Simulation summary

Q: What does PBEsol+DMFT give for trigonal HfMoInN in P$\bar{3}$m1, No. 164?
A: The largest paramagnetic-state d-shell local moment at long times is 0.175 μ_B, the largest instantaneous d-shell magnetic moment is 1.770 μ_B and the quasi-particle mass in units of the bare band mass is 1.095.

Q: What does HSE give for orthorhombic HfTi$_2$AlC$_4$ in Pmmm, No. 47 (keeping the HfZr$_2$AlC$_4$ lattice)?
A: The DOS within ~0.2 eV of E$_F$ is 0.304 states/eV per atom.

Q: What does r²SCAN give for trigonal SrBiAsO$_6$ in P312, No. 149?
A: The computed VBM–CBM gap is 2.21 eV.

Q: What does GGA-PBEsol give for Sr2CdO3 in Immm (remark: doubtful)?
A: The hole conductivity effective mass (directional harmonic mean) is 1.097 m_0.